copper (Fm-3m), interstitial-interstitial C–H complex, 108-site supercell, C–H distance 4.38 Å, no shared host neighbors, C coordinated by 6 Cu and H by 6 Cu; PBEsol on rescaled r2SCAN geometries (remark: not checked against measurements); E_bind (> 0 attractive, < 0 repulsive): 0.007 eV